Computed values

When a single Ga adatom on bare β-Si3N4(0001) is calculated with r2SCAN+rVV10 (remark: the surface is metastable, as it has a lower form), the shortest interatomic distance to N at the top of the lowest hopping barrier is 2.11 angstrom, the Δz from the clean surface's topmost atom, at the saddle point of the hop with the lowest activation energy is 1.11 angstrom, the Bader charge at the saddle point of the lowest-barrier hop is 0.63 e and the magnitude of the Hirshfeld atomic spin population N↑ − N↓ of the adatom at the easiest hop's saddle point is 0.11 μ_B.